Calculated properties

| Compound | Case | Functional | Remark | C_Q(¹⁷O) [MHz] | Electric field gradient asymmetry parameter |
|---|---|---|---|---|---|
| InGaZnO$_{4}$ in the amorphous phase | O atom (bonded to 1 In and 2 Ga at 1.82 to 2.06 Å), defect-free quenched configuration #3 | r²SCAN | such values missed their lab check; a learned potential made the glass | 4.59 | 0.21 |